DFT results

1. an N dangling bond (backed by two Si) with added H near the interface of Si3N4 on the polar faces of Al0.25Ga0.75N, 3.3 Å into the amorphous Si3N4 from interface 1, the metal face, (0001), of Al0.25Ga0.75N against Si3N4: HSE06 hybrid DFT (remark: one site in one model; a lower structure may be missing; not checked against measurements) binding energy (positive if bound) relative to interstitial H 5.7 Å into the amorphous Si3N4 (Fermi level at the VBM of Al0.25Ga0.75N) 0.12 eV